First-principles data

* Mn at the Σ3 [1-10] symmetric tilt grain boundary with (111) boundary plane in bcc Mo, substituting for Mo, 5.82 solute atoms per nm²: DFT (r2SCAN) (remark: the functionals differ on the solute's moment) Mn solute magnetic moment 1.97 μ_B
* VN (P-6m2, no. 187), H trapped at a vacancy of V, H next to 1 N, including the vacancy's formation, H taken from H2 gas, removed V referred to the pure element: RPBE on rescaled r2SCAN geometries (remark: not checked against measurements) dissolution energy neglecting zero-point vibrations 4.55 eV, energy of solution corrected for zero-point vibrations using r2SCAN frequencies 4.70 eV
* O vacancy decorated with NH near the interface of amorphous SiO2 on amorphous InGaZnO4, 0.8 Å into the amorphous InGaZnO4 from interface 1: hybrid DFT (HSE06) (remark: one site in one model) net spin magnetic moment in charge state +1 1 μ_B, largest Hirshfeld-projected spin on any one atom, an N atom, charge state +1 0.78 μ_B
* monoclinic ZrO2 (P21/c), Si on Zr's site next to interstitial H, charge -1, C1 symmetry: RPBE at r2SCAN's lattice Si-H bond distance at the defect site 1.409 Å
* Ti-substituted Pca2₁ ZrO2, 6.25% of cation sites, (001) film at -1% biaxial strain, one quasi-random Zr30Ti2O64 cell, lowest unconstrained path found for polarization reversal in 32 formula units: HSE06 on r2SCAN+rVV10 geometries (remark: not checked against measurements; the path passes a structure below both polar states) activation barrier for ferroelectric switching 35.8 meV per formula unit
* bare Co(0001) substrate, ordered monolayer of the phosphonic acid C11H23O3P (R-PO(OH)2 → RPO3H* + ½ H2, R = undec-10-enyl), 3.17 molecules per nm², 1 per cell: r2SCAN+rVV10 on rev-vdW-DF2 geometries (remark: not checked against measurements; uncertain by about 0.2 μB) coating-induced spin moment change of the ferromagnetic slab 0.3 μB per molecule
* reaction CHFI2(g) → CHI2(g) + F(g): PBE0-D3(BJ)//ωB97X-D3(BJ) (remark: not checked against measurements) 0 K bond dissociation energy 4.32 eV
* the gas-phase dissociative ionization e⁻ + ZnMe(O2CH) → Zn(O2CH) + CH3⁺ + 2 e⁻: B2GP-PLYP-D3(BJ)//ωB97X-D3(BJ) (remark: not checked against measurements) thermodynamic threshold energy at 0 K 12.83 eV
* 3R-Ta2CS2, r2SCAN structure: DFT (PBEsol) (remark: without dispersion, so weakly bound layers or chains may lie too far apart) (ρ₀λ)_a, constant mean free path 14.0 ×10⁻¹⁶ Ω m², c-axis ρ₀λ figure of merit in the constant-mean-free-path approximation 223 ×10⁻¹⁶ Ω m², ρλ product (constant mean free path, from the direction-averaged conductivity) 20.3 ×10⁻¹⁶ Ω m²
* diamond cubic Si (Fd-3m, no. 227), chromium interstitial: hybrid DFT (HSE06) dNN(Cr–Si) at q = +1 2.46 Å, dNN(Cr–Si) at q = 0 2.44 Å
* a-In–Ga–Zn–O with cation ratio In:Ga:Zn = 4:1:1, O atom (bonded to 2 In and 1 Ga; 3.91 Å from the defect) at an O vacancy holding two H (charge +2; as one H on metal and a hydroxyl; the missing O was bonded to 4 In; nearest metals In at 2.1 Å, In at 2.2 Å, In at 2.3 Å, In at 2.7 Å and In at 3.6 Å): DFT (r2SCAN) (remark: not checked against measurements; a learned potential made the glass; includes a lasting rearrangement of the glass; without the cell's charged background, about 0.2 eV higher per unit of positive charge; with the core hole its sign may differ) initial-state O 1s binding energy relative to the average for oxygen in the defect-free film -0.22 eV, O 1s binding energy shift in the initial-state approximation, relative to the same atom without the defect 0.01 eV
* the gas-phase dissociative ionization e⁻ + CH3CF2CH3 → CH3CF2CH2 + H⁺ + 2 e⁻, parent molecule: 2,2-difluoropropane: ωB97M-V//ωB97X-D3(BJ) thermodynamic threshold energy at 0 K 17.89 eV
* Al(C2H5)2Cl adsorbed on RhAl(110) exposing both Al and Rh atoms: rev-vdW-DF2 closest Al(ads)–Rh(surf) contact 2.50 Å, shortest bond from adsorbate Al to surface Al 2.83 Å, closest C(ads)–Rh(surf) contact 2.29 Å, closest Cl(ads)–Al(surf) contact 2.49 Å, maximum Al–C bond distance in the adsorbate 2.30 Å, r(C–C) within the adsorbate 1.53 Å
* low-density a-InGaZnO4 (ρ = 4.75 g/cm³), O atom (bonded to 3 In and 1 Ga at 1.87 to 2.42 Å), defect-free, quenched sample 1: HSE06 on r2SCAN geometries (remark: such values missed their lab check; a learned potential made the glass) oxygen-17 quadrupolar coupling C_Q 5.24 MHz
* interstitial O at the coincidence interface of RuAl(110) with Ti-terminated TiN(111), one solute atom per 1.64 nm², matched at 13:21 surface cells, rotated by 11.3°, TiN strained by 1.7% and -1.2%: DFT (PBEsol) (remark: not checked against measurements; an idealized interface, with no sites tried inside the TiN) ΔE_seg for the preferred segregation site, vs an interstitial site in bulk RuAl (<0 = bound) -2.33 eV
* Ag substituting for Ni at the Σ3 (112)[1-10] symmetric tilt grain boundary in CsCl-type NiAl, 4.98 solute atoms per nm²: r2SCAN + Landauer transport (remark: this method missed its lab check on pure metals' clean boundaries; the solute changed the boundary's structure; may not be converged) added area-specific resistance vs. the undoped boundary 0.044 fΩ m², specific resistance (resistance × area) 0.335 fΩ m², electron reflection coefficient R (mean) 26.0 %, Landauer conductance per unit cross-sectional area 0.7755 ×10¹⁵ S/m²
* aqueous cleavage of the Si-H bond of Si(OSiH3)3-H (a cluster model of silicon's native oxide) by OH⁻ with N(CH3)4⁺, 3 further explicit waters, etchant at 1 mol/L, its parts already together, associative path: r2SCAN-D4/SMD//B3LYP-D4 (remark: this method missed its lab check) relative Gibbs energy of the pre-reactive complex (25 °C, separated reactants as zero) 34.6 kJ/mol, free energy of the Si–O bond-forming transition state TS1 relative to the isolated reactants at 25 °C 43.4 kJ/mol, free energy of intermediate 1 (adduct) at 25 °C with respect to the separated reactants -3.2 kJ/mol, relative free energy of TS2 at 25 °C (Si-H cleavage, separated reactants taken as zero) 34.1 kJ/mol, G_rel of intermediate 2 after bond scission and attachment of a new group to the center (25 °C, reference: separated reactants) 2.1 kJ/mol, Gibbs energy ΔG of transition state 3 (hydrogen transfer step) with respect to infinitely separated reactants at 25 °C 25.2 kJ/mol
* antipolar Pbca-ZrO2 with 6.25% of the host cations replaced by dysprosium and 1.56% of the oxygen sites left vacant to compensate, stress-free, one quasi-random Zr30Dy2O63 cell: DFT (r2SCAN) (remark: not checked against measurements; 4f levels left out) calculated energy gap (counting any defect levels) 3.89 eV
* the second intermediate in the aqueous oxidation of the Ga-As bond of Ga(OH)2(H2O)-AsH2 (a cluster model of GaAs) by H2O2 with H3O⁺, 3 further explicit waters, etchant at 1 mol/L, its parts already together, multistep oxidation; at this point: with the bond whole and no new group other than water on the metal after the oxidant has split: B3LYP-D4/C-PCM length of the Ga–As bond to the leaving group 2.489 Å
* bare TiN(100), reaction [C2H6N]* + Ru(chd)(CO)3 → [C2H6N]Ru(chd)(CO)2* + CO (Ru(chd)(CO)3 = tricarbonyl(1,3-cyclohexadiene)ruthenium) at a full inhibitor layer of bis(dimethylamino)dimethylsilane (bound by SiMe2(NMe2)2 → SiC4H12N* + C2H6N*; 1.1 per nm²), less one molecule per cell,, 1.78 nm² cell: optB88-vdW//r2SCAN+rVV10 (remark: not checked against measurements; from a constrained structure, not a true saddle) ΔE‡ relative to the separated reactants 1.01 eV, activation energy Ea referenced to the adsorbed state 2.14 eV
* Si(110), with one H on each top Si atom versus amorphous SiO2 with 4.1 OH per nm², initial uptake of SiHCl3 with no inhibitor, precursor at 10 Pa: transition-state theory on r2SCAN+rVV10 (no better than guessing on published processes) (remark: this method missed its lab check on sticking probabilities; first steps on ideal surfaces, not a film's selectivity; one patch of a glass that a learned potential made; the limits are for a further step that takes 1 s or no time; the slab has a lower form; this approach missed its lab check on selectivity) lower limit of log10 of the uptake rate on H-terminated Si(110) over that on SiO2 (400 °C) -14.1, lower limit of log10 of the uptake rate on H-terminated Si(110) over that on SiO2 (500 °C) -12.0, lower limit of log10 of the uptake rate on H-terminated Si(110) over that on SiO2 (600 °C) -10.4, upper limit of log10 of the uptake rate on H-terminated Si(110) over that on SiO2 (400 °C) -9.7, upper limit of log10 of the uptake rate on H-terminated Si(110) over that on SiO2 (500 °C) -8.2, upper limit of log10 of the uptake rate on H-terminated Si(110) over that on SiO2 (600 °C) -7.0
* additional copper atom in the amorphous HfSiO4 matrix, Fermi level at mid-gap: PBEsol on r2SCAN geometries (remark: not checked against measurements; a learned potential made the glass) equilibrium charge state 1 e
* Ir (Fm-3m, no. 225), kink in the B step (close-packed, with a triangular microfacet) on the (111) surface, unreconstructed, from the vicinal (9 11 5) surface with kinks 6.8 Å apart and terraces 7.8 Å wide: LDA on rescaled PBEsol geometries (remark: the same calculation in r2SCAN+rVV10 missed its lab check; not converged with the slab's thickness or the k-mesh) energy cost of forming a single kink 367 meV, average thermal kink spacing estimated at 25 °C for non-interacting kinks 220000 nm, average thermal kink spacing estimated at 200 °C for non-interacting kinks 1100 nm, average thermal kink spacing estimated at 400 °C for non-interacting kinks 76 nm
* otherwise hydrogen-terminated 4H-SiC(000-1) surface with steps one bilayer high, reaction SiCl2(g) + CH3* → CH2(SiHCl2)* (insertion in a surface bond) at a surface Si atom at a step's edge, a neighbouring Si bears H, 2.62 nm² cell: r2SCAN+rVV10 length of the newly formed Si-C bond in the product 1.84 Å, length of the newly formed Si-H bond in the product 1.47 Å
* alpha-Al2O3, nickel interstitial, in the lowest form on its migration path: DFT (PBEsol) (remark: not checked against measurements) lowest eigenvalue of the elastic dipole tensor in charge state 0 (positive for lattice expansion) 15.6 eV, intermediate eigenvalue of the elastic dipole tensor in charge state 0 (positive for lattice expansion) 17.3 eV, largest principal value of the elastic dipole tensor in charge state 0 (positive for lattice expansion) 22.9 eV
* reaction 3 Mo(PF3)6(g) + 2 SiH2Cl2(g) → Mo3Si(s) + SiCl4(g) + 18 PF3(g) + 2 H2(g): RPBE//rev-vdW-DF2 (remark: this method missed its lab check, putting depositions too far uphill) electronic energy of reaction 4.39 eV, reaction free energy at 200 °C with each gas at 1 bar -9.15 eV, reaction free energy at 300 °C with each gas at 1 bar -11.69 eV, reaction free energy at 400 °C with each gas at 1 bar -14.18 eV
* amorphous In-Ga-Zn oxide (In:Ga:Zn = 4:2:3), O atom (neighbours Ga at 1.87 Å (which has 4 O), Zn at 2.04 Å (4 O), In at 2.19 Å (6 O), In at 2.23 Å (6 O); 2.38 Å from the defect) at interstitial H (charge -1; as H on metal; nearest metals In at 1.8 Å, Zn at 1.8 Å, Ga at 2.8 Å, In at 2.9 Å and Zn at 3.0 Å): LAK on r2SCAN geometries (remark: such values missed their lab check; a learned potential made the glass; usually not the lowest form at this charge) oxygen-17 quadrupolar coupling C_Q -1.70 MHz, ηQ 0.45
* gaseous LuCl3, name: lutetium trichloride: ωB97X-D3(BJ) centre-to-ligand Lu–Cl distance 2.385 Å, angle Cl-Lu-Cl 120 °
* electron-impact dissociative attachment of InFCl2 gas forming InCl2 and F⁻: ωB97M-V//ωB97X-D3(BJ) (remark: not checked against measurements) thermodynamic threshold energy at 0 K 1.15 eV
* crystalline Mo2Cl10, molecular crystal, space group P-1, 1 formula unit per primitive cell: PBE0-D4//rev-vdW-DF2 (remark: the same calculation in rev-vdW-DF2 missed its lab check on differences between like compounds; melting and decomposition are ignored; the crystal has an imaginary mode; the crystal's vibrations may need more k-points; the crystal's electronic state is unsure) log10 of the vapor pressure in Pa at 25 °C 0.8, log10 of the vapor pressure in Pa at 75 °C 2.9, log10 of the vapor pressure in Pa at 125 °C 4.4, log10 of the vapor pressure in Pa at 175 °C 5.5, T_sub at a vapor pressure of 1 Torr 328 K
* ZnHCl⁻(g) → ZnH(g) + Cl⁻(g): ωB97M-V//ωB97X-D3(BJ) (remark: not checked against measurements) 0 K dissociation energy 1.31 eV
* H3PO4-mediated hydrolytic Si-O cleavage of Si(OH)3-OB(OH)2 (a cluster representing borosilicate glass) in water, 3 further explicit waters, etchant at 1 mol/L, associative path: LC-ωPBE-D3(BJ)/SMD//B3LYP-D4 (remark: this method missed its lab check) relative Gibbs energy of the pre-reactive complex (25 °C, separated reactants as zero) 20.4 kJ/mol, free energy of the Si–O bond-forming transition state TS1 relative to the isolated reactants at 25 °C 70.7 kJ/mol, free energy of intermediate 1 (adduct) at 25 °C with respect to the separated reactants 56.3 kJ/mol, G(TS2, 2 H transfers) − G(separated reactants) at 25 °C 66.2 kJ/mol, second-intermediate free energy referenced to the free reactants (adduct, 25 °C) 67.0 kJ/mol, ΔG‡ for Si-O cleavage with H transfer via TS3 measured from the separated reactants at 25 °C 65.8 kJ/mol